Simulation summary

formula	symmetry	functional	reflectance at 450 nm [%]	reflectance at 550 nm [%]	reflectance at 633 nm [%]	reflectance at 650 nm [%]
Mg₂Zn₂Al	P4/mbm, No. 127	r2SCAN	77	73	79	83
CeAcVN₄	Cmcm, No. 63	r2SCAN	39	37	39	39
Ca₄Ag₅Au₂	P2/m, No. 10	r2SCAN	60	65	67	67
Si7C	P-43m	r2SCAN	40	35	34	34
Ba2Rh3	Cmce	r2SCAN	50	53	56	57
Sc₃ZrBi₄	Cmmm, No. 65	r2SCAN+rVV10	46	46	47	47
Sc2Hf2Sn2C	I4/mmm	r2SCAN	44	49	45	46
RhAg2Zn3	Cmmm	r2SCAN	41	57	66	68